Calculated properties

1. Bi4MgO8 (P-1): HSE06 with spin–orbit coupling intrinsic electrical conductivity in the most conductive direction divided by the relaxation time at 900 K 0.00058 ×10¹⁸ per Ω m s, electrical conductivity divided by relaxation time (undoped, second-best conducting axis, 900 K) 0.00033 ×10¹⁸ per Ω m s, smallest eigenvalue of the σ/τ tensor at zero doping and 900 K 0.00018 ×10¹⁸ per Ω m s